Relaxed structures from a DFT study of As on N's site in Al7BN8 (Cm)

They can include metastable forms and reference structures, such as a clean host or a free molecule. Learned potentials proposed many of the starting structures, and made any amorphous part.

A periodic cell (Al105AsB15N119, charge -2), relaxed in r2SCAN:
240
Lattice="9.7746 -9.1373 5.2844 -9.7746 -9.1373 -5.2844 4.8652 -9.1373 -10.5552" pbc="T T T"
Al -4.909 -18.258 -15.824
Al -5.009 -16.453 -13.28
Al 0.056 -22.846 -13.151
N -1.727 -19.679 -13.081
N -1.724 -16.833 -13.086
Al 0.073 -13.696 -13.133
N 0.833 -21.328 -12.296
B -2.122 -18.264 -12.277
N 0.703 -18.267 -12.274
Al -2.403 -15.226 -12.26
N 0.854 -15.209 -12.284
N -4.249 -15.129 -12.27
N 2.982 -21.31 -10.703
N -1.778 -18.266 -10.656
N 3.007 -15.223 -10.686
N -1.909 -12.184 -10.681
N 3.116 -24.345 -10.572
Al -0.02 -12.19 -10.566
Al 0.113 -21.3 -10.55
Al 0.083 -18.265 -10.537
N 3.137 -18.276 -10.52
Al -4.973 -15.228 -10.519
N -1.755 -15.233 -10.536
Al 0.123 -15.23 -10.539
N 3.116 -12.18 -10.539
N 5.488 -25.842 -9.696
Al 2.473 -22.85 -9.682
Al 2.495 -13.682 -9.657
N 5.497 -13.733 -9.654
N 0.568 -10.679 -9.656
Al 2.433 -10.692 -9.678
N 5.477 -10.669 -9.688
N 5.499 -22.805 -9.643
N 0.64 -19.782 -9.627
Al 2.511 -19.773 -9.632
N 5.485 -19.832 -9.619
N 0.654 -16.754 -9.628
Al 2.525 -16.768 -9.643
N -4.269 -16.702 -9.564
Al -2.397 -16.728 -9.643
N 5.498 -16.726 -9.642
N -4.273 -13.712 -9.647
Al -2.415 -13.744 -9.647
N 0.613 -13.68 -9.644
Al 4.771 -10.928 -7.994
N 3.028 -22.904 -7.881
Al 4.945 -22.775 -7.86
Al 0.073 -19.803 -7.855
Al 9.843 -19.81 -7.858
Al 4.963 -16.773 -7.866
Al 0.079 -16.738 -7.86
Al 9.83 -16.733 -7.867
Al 4.961 -13.763 -7.877
Al -4.904 -13.736 -7.883
Al 0.063 -13.726 -7.867
Al -4.819 -10.667 -7.857
Al 0.072 -10.64 -7.859
N 2.914 -7.435 -7.901
N 7.932 -22.715 -7.791
N 7.929 -19.927 -7.782
Al 4.948 -19.776 -7.843
N 3.039 -19.668 -7.781
N 3.052 -16.878 -7.797
N -1.827 -16.623 -7.804
N 7.919 -16.617 -7.812
N -1.838 -13.831 -7.812
N 7.919 -13.832 -7.815
N 3.038 -13.605 -7.817
N 2.919 -10.842 -7.824
N -6.727 -10.695 -7.795
N -1.846 -10.531 -7.808
N 0.654 -21.314 -6.998
Al 2.496 -21.331 -6.96
N 5.712 -21.283 -7.001
B 7.341 -21.309 -6.981
N 10.434 -21.317 -6.992
N 0.83 -18.27 -7.018
B 2.461 -18.282 -6.992
N 5.544 -18.269 -6.992
Al 7.38 -18.268 -6.995
N 10.578 -18.269 -7.022
N 5.709 -15.257 -7.017
N -4.023 -15.207 -6.981
B -2.433 -15.218 -6.999
N 0.666 -15.228 -6.995
Al 2.503 -15.236 -6.986
B 7.336 -15.229 -7.012
N 10.418 -15.221 -7.005
N 5.537 -12.268 -7.01
N -4.236 -12.195 -7.017
Al -2.403 -12.191 -7.003
N 0.793 -12.196 -7.02
B 2.402 -12.175 -7.009
Al 7.387 -12.172 -7.004
B -7.31 -12.115 -6.983
N -4.054 -9.13 -7.018
B -2.421 -9.131 -7.005
N 0.68 -9.127 -7.012
Al 2.543 -9.1 -6.964
As 5.65 -9.124 -7.024
N 2.928 -6.089 -5.628
N 2.984 -18.278 -5.397
N 12.73 -18.272 -5.405
N -1.884 -15.223 -5.39
N 7.848 -15.215 -5.404
N 2.968 -12.161 -5.408
N -1.864 -9.129 -5.423
Al 0.137 -18.273 -5.262
Al 4.881 -18.274 -5.274
N 7.995 -18.271 -5.264
Al 9.862 -18.273 -5.275
Al 0.006 -15.227 -5.279
N 3.139 -15.226 -5.259
Al 5.015 -15.223 -5.261
Al 9.74 -15.21 -5.295
Al -4.885 -12.168 -5.296
N -1.749 -12.187 -5.279
Al 0.118 -12.187 -5.266
Al 4.873 -12.159 -5.285
N 8.005 -12.162 -5.265
N -6.78 -12.129 -5.349
Al -4.741 -9.127 -5.258
Al 0.047 -9.114 -5.282
Al 0.157 -6.073 -5.273
N 3.126 -21.358 -5.23
Al 4.996 -21.318 -5.244
N -6.629 -9.112 -5.236
N 3.006 -9.082 -5.163
Al 4.828 -9.123 -4.95
N 0.619 -19.812 -4.356
N 5.496 -19.764 -4.354
Al 7.373 -19.767 -4.365
Al -2.387 -16.777 -4.381
N 5.494 -16.77 -4.358
Al 7.376 -16.777 -4.37
N 0.626 -16.725 -4.362
Al 2.506 -16.721 -4.364
N 10.335 -16.719 -4.396
Al 12.202 -16.705 -4.434
N -4.267 -13.667 -4.364
Al -2.391 -13.667 -4.384
N 0.629 -13.726 -4.371
Al 2.508 -13.726 -4.372
N 5.487 -13.67 -4.363
Al 7.366 -13.654 -4.375
N 10.363 -13.717 -4.38
N -4.222 -10.674 -4.387
Al -2.349 -10.68 -4.398
Al 7.379 -10.663 -4.366
N 0.582 -10.646 -4.354
Al -7.261 -7.618 -4.351
N -4.211 -7.583 -4.38
Al -2.329 -7.576 -4.385
N 0.604 -7.613 -4.354
N 0.64 -4.543 -4.365
Al 2.505 -19.851 -4.347
N 5.491 -10.712 -4.275
Al -7.267 -10.607 -4.339
Al 2.452 -10.621 -4.326
Al 2.519 -7.466 -4.251
Al 2.565 -4.676 -4.282
Al 0.077 -16.753 -2.587
Al 9.847 -16.76 -2.596
Al 4.969 -16.737 -2.576
Al 0.08 -13.687 -2.604
Al 4.97 -13.711 -2.578
Al 9.827 -13.67 -2.597
Al -4.708 -10.653 -2.603
Al 0.068 -10.684 -2.574
Al -4.703 -7.599 -2.594
Al 0.117 -7.602 -2.575
Al 0.128 -4.574 -2.594
N -1.842 -16.87 -2.537
N 7.928 -16.871 -2.533
N 3.05 -16.603 -2.516
N 3.054 -13.842 -2.522
N -1.832 -13.575 -2.545
N 7.914 -13.559 -2.533
N -1.84 -10.789 -2.536
N 7.932 -10.771 -2.521
Al 4.952 -10.666 -2.511
N 3.04 -10.612 -2.499
N -1.814 -7.482 -2.524
Al 4.866 -7.545 -2.538
N -1.809 -4.686 -2.527
N 2.988 -7.953 -2.388
N 2.996 -4.213 -2.409
Al 2.587 -6.076 -1.894
N 0.838 -15.21 -1.771
N 10.534 -15.203 -1.781
B 12.171 -15.216 -1.789
N 0.66 -18.247 -1.705
Al 2.504 -18.235 -1.684
Al -2.383 -15.216 -1.739
B 2.48 -15.221 -1.738
N 5.562 -15.223 -1.721
Al 7.404 -15.22 -1.71
B -2.411 -12.179 -1.73
N 0.666 -12.196 -1.716
Al 2.507 -12.217 -1.688
N 5.722 -12.197 -1.704
B 7.349 -12.183 -1.714
N 0.795 -9.177 -1.718
B 2.456 -9.191 -1.681
Al -2.328 -9.13 -1.706
N 5.533 -9.114 -1.706
Al 7.374 -9.118 -1.708
B -2.387 -6.077 -1.719
N 0.706 -6.086 -1.735
Al -2.362 -3.045 -1.719
N 0.803 -3.006 -1.749
N 3.012 -15.219 -0.12
N 7.893 -12.179 -0.117
N 2.983 -9.179 -0.053
Al 0.136 -15.181 -0.037
Al 4.914 -15.227 0.002
N 8.043 -15.213 0.009
Al 0.009 -12.178 -0.004
N 3.15 -12.196 0.039
Al 5.028 -12.192 0.043
Al 9.803 -12.189 0.016
Al 0.148 -9.146 0.031
Al 4.879 -9.136 0.01
N 8.032 -9.13 0.018
Al 0.047 -6.094 -0.033
N 3.147 -6.083 -0.042
Al 5.013 -6.078 0.02
Al 0.135 -3.063 -0.027
Al 2.515 -13.682 0.925
N 5.529 -13.736 0.934
Al 7.416 -13.735 0.916
Al 2.505 -10.712 0.941
N 5.52 -10.637 0.923
Al 7.401 -10.624 0.905
Al 2.517 -7.568 0.872
N 5.508 -7.632 0.92
Al 2.521 -4.595 0.867
Al 9.854 -10.622 2.707
N 7.932 -10.519 2.756
B 7.348 -9.138 3.546

A periodic cell (Al105AsB15N119, charge -1, atomic moments summing to 0.4 μB), relaxed in r2SCAN:
240
Lattice="9.7746 -9.1373 5.2844 -9.7746 -9.1373 -5.2844 4.8652 -9.1373 -10.5552" pbc="T T T"
Al -5.005 -16.471 -13.28
Al 0.059 -22.859 -13.135
N -1.729 -19.7 -13.08
N -1.727 -16.852 -13.083
Al 0.068 -13.707 -13.126
N 0.837 -21.341 -12.284
B -2.125 -18.281 -12.276
N 0.697 -18.282 -12.265
Al -2.395 -15.241 -12.261
N 0.847 -15.223 -12.277
N -4.242 -15.143 -12.277
N 2.984 -21.325 -10.687
N 2.999 -15.238 -10.679
N -1.917 -12.197 -10.675
N 3.119 -24.36 -10.551
N -1.786 -18.281 -10.647
Al -0.025 -12.204 -10.557
Al 0.116 -21.317 -10.538
Al 0.077 -18.282 -10.529
N 3.14 -18.286 -10.518
Al -4.933 -15.245 -10.544
N -1.761 -15.248 -10.53
Al 0.121 -15.245 -10.531
N 3.121 -12.199 -10.536
Al 4.868 -9.14 -10.534
N 5.488 -25.859 -9.693
Al 2.477 -22.866 -9.66
Al 2.433 -10.71 -9.676
N 5.482 -10.693 -9.689
N 5.497 -22.816 -9.637
N 0.641 -19.796 -9.62
Al 2.512 -19.783 -9.629
N 5.489 -19.837 -9.619
N 0.647 -16.77 -9.62
Al 2.519 -16.784 -9.636
N -4.282 -16.708 -9.552
Al -2.398 -16.743 -9.637
N 5.496 -16.738 -9.631
Al -2.412 -13.757 -9.643
N 5.496 -13.75 -9.643
N -4.284 -13.735 -9.638
N 0.606 -13.695 -9.635
Al 2.489 -13.696 -9.648
N 0.568 -10.695 -9.65
Al 4.772 -10.95 -7.994
Al 4.948 -22.786 -7.857
Al 0.074 -19.815 -7.85
Al 0.075 -16.751 -7.853
Al 4.957 -16.785 -7.854
Al 9.834 -16.747 -7.85
Al 4.956 -13.779 -7.864
Al -4.852 -13.718 -7.862
Al 0.058 -13.74 -7.859
Al -4.816 -10.678 -7.852
Al 0.074 -10.654 -7.854
N 2.917 -7.437 -7.862
N 3.028 -22.931 -7.842
N 7.927 -22.726 -7.787
N 7.925 -19.935 -7.781
Al 4.95 -19.783 -7.842
Al 9.84 -19.821 -7.846
N 3.04 -19.678 -7.781
N 3.046 -16.89 -7.79
N -1.838 -16.637 -7.794
N 7.921 -16.633 -7.798
N -1.849 -13.846 -7.802
N 7.92 -13.843 -7.802
N 3.033 -13.618 -7.809
N 2.92 -10.861 -7.823
N -6.728 -10.745 -7.79
N -1.845 -10.543 -7.8
N 0.655 -21.325 -6.99
Al 2.494 -21.33 -6.964
N 5.71 -21.294 -6.998
B 7.338 -21.322 -6.98
N 10.429 -21.331 -6.983
N 0.826 -18.283 -7.01
B 2.458 -18.288 -6.988
N 5.543 -18.282 -6.984
Al 7.379 -18.281 -6.981
N 10.582 -18.283 -7.009
N 5.708 -15.271 -7.006
N -4.044 -15.218 -6.977
B -2.433 -15.232 -6.989
N 0.659 -15.242 -6.988
Al 2.497 -15.249 -6.978
B 7.335 -15.243 -6.996
N 10.42 -15.234 -6.99
N 5.537 -12.284 -7.001
B -7.303 -12.161 -6.992
N -4.227 -12.196 -7.002
Al -2.391 -12.197 -6.99
N 0.789 -12.211 -7.012
B 2.4 -12.197 -7.007
Al 7.386 -12.184 -6.992
N -4.058 -9.144 -7.011
B -2.423 -9.144 -6.998
N 0.681 -9.143 -7.002
Al 2.543 -9.13 -6.968
As 5.648 -9.14 -7.02
N 2.949 -6.101 -5.527
N 2.983 -18.287 -5.391
N 12.732 -18.283 -5.389
N -1.892 -15.236 -5.388
N 7.849 -15.23 -5.397
N -6.777 -12.165 -5.371
N 2.966 -12.179 -5.401
N -1.872 -9.143 -5.413
Al 0.136 -18.283 -5.252
Al 4.881 -18.284 -5.267
N 7.997 -18.283 -5.253
Al 9.865 -18.285 -5.261
Al 0.003 -15.239 -5.272
N 3.137 -15.239 -5.253
Al 9.742 -15.225 -5.281
Al -4.88 -12.183 -5.283
N -1.75 -12.201 -5.265
Al 0.117 -12.202 -5.258
Al 4.872 -12.176 -5.278
N 8.008 -12.176 -5.256
Al -4.742 -9.142 -5.25
Al 0.033 -9.135 -5.28
Al 0.135 -6.085 -5.262
N 3.13 -21.348 -5.236
Al 5.004 -21.328 -5.242
Al 5.014 -15.237 -5.249
N -6.629 -9.135 -5.236
N 3.012 -9.118 -5.169
Al 4.835 -9.143 -4.95
N 0.619 -19.825 -4.351
Al 7.375 -19.778 -4.356
Al -2.385 -16.79 -4.367
Al 7.377 -16.789 -4.358
N 0.623 -16.736 -4.354
Al 2.503 -16.731 -4.357
N 10.338 -16.732 -4.376
Al 12.204 -16.716 -4.409
N -4.267 -13.679 -4.35
Al -2.389 -13.681 -4.369
N 0.626 -13.739 -4.363
Al 2.506 -13.742 -4.366
N 5.489 -13.683 -4.355
Al 7.367 -13.668 -4.366
N 10.368 -13.732 -4.362
N -4.224 -10.69 -4.377
Al -2.351 -10.694 -4.385
Al 7.382 -10.681 -4.357
Al -7.261 -7.638 -4.35
N -4.22 -7.597 -4.372
Al -2.343 -7.591 -4.378
N 0.634 -4.552 -4.36
Al 2.503 -19.849 -4.347
N 5.496 -19.778 -4.347
N 5.496 -16.784 -4.349
N 0.582 -10.657 -4.349
N 5.491 -10.726 -4.266
Al -7.264 -10.633 -4.343
Al 2.449 -10.648 -4.325
N 0.594 -7.627 -4.349
Al 2.482 -7.553 -4.29
Al 2.535 -4.613 -4.319
Al 0.081 -16.769 -2.577
Al 9.848 -16.771 -2.578
Al 4.967 -16.749 -2.569
Al 0.083 -13.697 -2.594
Al 4.969 -13.724 -2.571
Al 9.829 -13.686 -2.582
Al -4.711 -10.67 -2.592
Al 0.073 -10.687 -2.568
Al -4.709 -7.615 -2.587
Al 0.094 -7.611 -2.57
Al 0.107 -4.588 -2.589
N -1.84 -16.884 -2.522
N 7.929 -16.885 -2.519
N 3.049 -16.623 -2.511
N 3.052 -13.844 -2.516
N -1.83 -13.589 -2.53
N 7.918 -13.578 -2.522
N -1.835 -10.799 -2.524
N 7.932 -10.787 -2.51
Al 4.957 -10.683 -2.503
N 3.042 -10.585 -2.495
Al 4.918 -7.59 -2.512
N -1.824 -7.495 -2.519
N -1.817 -4.699 -2.52
N 3.016 -7.874 -2.429
N 3.025 -4.315 -2.447
N 0.839 -15.223 -1.764
Al 2.55 -6.089 -1.792
N 0.824 -3.041 -1.752
N 0.663 -18.271 -1.701
Al 2.506 -18.262 -1.683
Al -2.38 -15.23 -1.719
B 2.475 -15.232 -1.726
N 5.557 -15.236 -1.712
Al 7.398 -15.234 -1.702
N 10.549 -15.215 -1.75
B 12.176 -15.224 -1.749
B -2.41 -12.195 -1.717
N 0.669 -12.2 -1.712
Al 2.509 -12.211 -1.686
N 5.722 -12.209 -1.695
B 7.348 -12.194 -1.702
N 0.814 -9.165 -1.723
B 2.463 -9.169 -1.691
Al -2.336 -9.144 -1.699
N 5.542 -9.139 -1.688
Al 7.384 -9.139 -1.694
B -2.398 -6.09 -1.712
N 0.691 -6.097 -1.723
Al -2.369 -3.058 -1.711
N 3.006 -15.233 -0.115
N 7.887 -12.191 -0.107
N 2.987 -9.17 -0.074
Al 0.137 -15.195 -0.031
Al 4.908 -15.24 0.008
N 8.034 -15.226 0.02
Al 0.012 -12.186 0.001
N 3.15 -12.2 0.041
Al 9.791 -12.194 0.018
Al 0.151 -9.152 0.031
Al 4.885 -9.148 0.027
N 8.032 -9.143 0.032
Al 0.033 -6.108 -0.015
N 3.146 -6.098 -0.006
Al 5.018 -6.089 0.041
Al 0.14 -3.086 -0.026
Al 5.027 -12.203 0.052
Al 2.515 -13.689 0.925
N 5.52 -13.748 0.941
Al 7.403 -13.747 0.923
Al 2.507 -10.713 0.936
N 5.517 -10.649 0.935
Al 7.398 -10.637 0.919
Al 2.514 -7.585 0.9
N 5.509 -7.643 0.933
Al 2.517 -4.606 0.895
Al 9.857 -10.645 2.712
N 7.936 -10.537 2.767
B 7.349 -9.148 3.561

A periodic cell (Al105AsB15N119, charge +1, atomic moments summing to 0.6 μB), relaxed in r2SCAN:
240
Lattice="9.7746 -9.1373 5.2844 -9.7746 -9.1373 -5.2844 4.8652 -9.1373 -10.5552" pbc="T T T"
Al -5.046 -16.4 -13.247
Al 0.068 -22.86 -13.13
N -1.72 -19.7 -13.088
N -1.729 -16.855 -13.083
Al 0.067 -13.692 -13.133
N 0.842 -21.34 -12.281
B -2.082 -18.282 -12.298
N 0.693 -18.276 -12.269
Al -2.376 -15.225 -12.266
N 0.838 -15.211 -12.283
N -4.23 -15.126 -12.266
N 2.988 -21.328 -10.673
N -1.8 -18.273 -10.667
N 2.986 -15.228 -10.677
N -1.921 -12.185 -10.679
Al -0.029 -12.193 -10.561
N 3.133 -24.371 -10.528
Al 0.126 -21.319 -10.534
Al 0.078 -18.275 -10.535
N 3.142 -18.277 -10.524
Al -4.903 -15.208 -10.548
N -1.759 -15.233 -10.536
Al 0.126 -15.231 -10.534
N 3.127 -12.191 -10.537
Al 4.862 -9.151 -10.533
Al 2.424 -10.706 -9.684
N 5.495 -10.689 -9.676
N 5.493 -25.898 -9.616
Al 2.483 -22.872 -9.644
N 5.496 -22.814 -9.629
N 0.636 -19.787 -9.624
Al 2.511 -19.774 -9.636
N 5.496 -19.824 -9.63
N 0.635 -16.764 -9.624
Al 2.51 -16.779 -9.636
N -4.272 -16.683 -9.574
Al -2.373 -16.725 -9.642
N 5.496 -16.73 -9.63
N -4.281 -13.721 -9.631
Al -2.401 -13.74 -9.645
N 0.602 -13.682 -9.635
Al 2.483 -13.684 -9.647
N 5.495 -13.745 -9.637
N 0.565 -10.688 -9.649
Al 4.753 -10.989 -8.009
Al 4.959 -22.762 -7.851
Al 0.076 -19.805 -7.853
Al 4.954 -19.767 -7.852
Al 4.954 -16.778 -7.853
Al 0.077 -16.743 -7.851
Al 4.957 -13.78 -7.859
Al -4.811 -13.686 -7.853
Al 0.056 -13.733 -7.859
Al -4.811 -10.667 -7.854
Al 0.062 -10.654 -7.857
N 3.032 -22.953 -7.8
N 7.925 -22.713 -7.793
N 7.925 -19.919 -7.793
Al 9.839 -19.809 -7.849
N 3.042 -19.669 -7.792
N 3.042 -16.881 -7.792
Al 9.84 -16.742 -7.847
N -1.843 -16.629 -7.798
N 7.926 -16.63 -7.793
N -1.854 -13.837 -7.802
N 7.926 -13.839 -7.795
N 3.033 -13.601 -7.805
N 2.92 -10.85 -7.829
N -6.73 -10.784 -7.797
N -1.851 -10.534 -7.799
N 2.912 -7.437 -7.82
As 5.692 -9.155 -7.076
N 0.654 -21.315 -6.989
Al 2.493 -21.308 -6.975
N 5.712 -21.278 -7
B 7.339 -21.307 -6.987
N 10.426 -21.319 -6.985
N 0.826 -18.274 -7.01
B 2.456 -18.274 -6.99
N 5.543 -18.273 -6.983
Al 7.379 -18.274 -6.977
N 10.587 -18.276 -7.004
N 5.711 -15.265 -7.003
N -4.056 -15.209 -6.99
B -2.427 -15.222 -6.99
N 0.656 -15.233 -6.987
Al 2.495 -15.241 -6.976
B 7.339 -15.24 -6.989
N 10.428 -15.233 -6.981
N 5.545 -12.274 -6.999
B -7.306 -12.184 -7.006
N -4.224 -12.179 -6.994
Al -2.386 -12.184 -6.984
N 0.787 -12.205 -7.009
B 2.396 -12.207 -7.006
Al 7.4 -12.187 -6.988
N -4.063 -9.135 -7.015
B -2.433 -9.137 -7
N 0.662 -9.14 -7.001
Al 2.506 -9.147 -6.989
N 2.982 -18.273 -5.393
N 12.736 -18.279 -5.378
N -1.898 -15.231 -5.394
N 7.852 -15.223 -5.394
N -6.774 -12.19 -5.402
N 2.966 -12.179 -5.404
N -1.891 -9.137 -5.409
N 2.966 -6.091 -5.401
N 3.137 -21.316 -5.252
Al 0.134 -18.274 -5.253
Al 4.882 -18.271 -5.268
N 7.999 -18.273 -5.251
Al 9.863 -18.276 -5.259
Al -0.001 -15.234 -5.271
N 3.137 -15.23 -5.252
Al 9.745 -15.221 -5.275
Al -4.872 -12.184 -5.277
N -1.752 -12.195 -5.259
Al 0.112 -12.2 -5.254
Al 4.869 -12.184 -5.285
N 8.015 -12.175 -5.255
Al -4.74 -9.139 -5.256
Al -0.001 -9.138 -5.286
Al 0.105 -6.075 -5.256
Al 5.013 -21.307 -5.244
Al 5.014 -15.231 -5.247
N -6.63 -9.141 -5.242
N 3.022 -9.132 -5.208
Al 4.81 -9.094 -4.929
N 0.618 -19.819 -4.352
Al 2.5 -19.825 -4.359
Al 7.375 -19.765 -4.357
Al -2.382 -16.785 -4.363
Al 7.375 -16.782 -4.357
Al 2.5 -16.72 -4.358
N 10.341 -16.726 -4.363
Al 12.199 -16.718 -4.397
Al -2.383 -13.678 -4.362
N 0.621 -13.737 -4.355
Al 2.499 -13.743 -4.363
N 5.49 -13.671 -4.355
Al 7.37 -13.666 -4.365
N 10.377 -13.732 -4.351
N -4.232 -10.687 -4.376
Al -2.359 -10.693 -4.379
Al 7.405 -10.678 -4.366
Al -7.245 -10.646 -4.363
N 0.58 -10.647 -4.354
Al -7.237 -7.642 -4.352
N -4.237 -7.588 -4.375
Al -2.363 -7.583 -4.38
N 0.575 -7.627 -4.355
N 0.618 -4.54 -4.362
Al 2.496 -4.527 -4.361
N 5.496 -19.765 -4.346
N 5.495 -16.774 -4.347
N 0.619 -16.729 -4.349
N -4.262 -13.677 -4.348
Al 2.44 -10.659 -4.346
N 5.501 -10.682 -4.335
Al 2.432 -7.61 -4.343
Al 0.081 -16.77 -2.573
Al 9.838 -16.761 -2.571
Al 4.963 -16.741 -2.571
Al 0.087 -13.695 -2.582
Al 4.961 -13.719 -2.575
Al 9.828 -13.678 -2.576
Al -4.699 -10.672 -2.59
Al 0.072 -10.678 -2.571
Al -4.702 -7.607 -2.588
Al 0.069 -7.601 -2.572
Al 0.083 -4.586 -2.591
N -1.837 -16.881 -2.515
N 7.924 -16.875 -2.515
N 3.045 -16.629 -2.51
N 3.046 -13.833 -2.516
N -1.825 -13.587 -2.518
N 7.918 -13.572 -2.521
N -1.835 -10.794 -2.52
N 7.928 -10.779 -2.519
Al 4.963 -10.667 -2.533
N 3.046 -10.539 -2.521
N 3.043 -7.736 -2.517
Al 4.963 -7.591 -2.511
N -1.838 -7.485 -2.522
N -1.829 -4.692 -2.525
N 3.049 -4.444 -2.519
N 0.839 -3.056 -1.759
N 0.665 -18.274 -1.693
Al 2.508 -18.276 -1.689
Al -2.372 -15.229 -1.706
N 0.838 -15.231 -1.74
B 2.468 -15.235 -1.717
N 5.547 -15.226 -1.713
Al 7.386 -15.225 -1.704
N 10.56 -15.207 -1.724
B 12.165 -15.199 -1.708
B -2.406 -12.199 -1.711
N 0.673 -12.185 -1.714
Al 2.511 -12.19 -1.696
N 5.715 -12.19 -1.722
B 7.346 -12.184 -1.713
Al -2.34 -9.139 -1.699
N 0.829 -9.139 -1.738
B 2.457 -9.136 -1.712
N 5.548 -9.134 -1.704
Al 7.395 -9.135 -1.693
B -2.408 -6.081 -1.714
N 0.671 -6.093 -1.718
Al 2.509 -6.084 -1.694
Al -2.375 -3.05 -1.711
N 2.994 -15.231 -0.111
N 7.872 -12.179 -0.116
N 2.99 -9.138 -0.119
Al 0.147 -15.206 -0.004
Al 4.9 -15.229 0.005
N 8.017 -15.218 0.022
Al 0.015 -12.18 0.001
N 3.15 -12.182 0.027
Al 5.026 -12.186 0.037
Al 9.771 -12.176 0.011
Al 0.152 -9.14 0.026
Al 4.89 -9.138 0.018
N 8.031 -9.137 0.031
Al 0.014 -6.102 -0.003
N 3.151 -6.096 0.028
Al 5.026 -6.085 0.046
Al 0.144 -3.088 -0.028
Al 2.518 -13.672 0.919
N 5.508 -13.733 0.93
Al 7.387 -13.734 0.918
Al 2.511 -10.693 0.92
N 5.511 -10.635 0.929
Al 7.392 -10.626 0.92
Al 2.511 -7.584 0.92
N 5.511 -7.641 0.931
Al 2.517 -4.606 0.917
Al 9.858 -10.645 2.71
N 7.938 -10.535 2.768
B 7.35 -9.14 3.562
